Computed values

Within r2SCAN, Ti<sub>42</sub>C<sub>17</sub>N<sub>41</sub> in the amorphous state (nspin = 1) (remark: not checked against measurements; a learned potential made the glass) is found to have a mass density (ρ<sub>m</sub>) of 4.28 g/cm^3 and a density of states at the Fermi level of 0.25 states/(eV atom).